Task: estimate the r2SCAN meta-GGA result for BaMg3Pt (Pm-3m).
Answer: volume dependence of the magnetic moment, ∂ln m/∂ln V 0.62 and inverse volume compressibility 45.2 GPa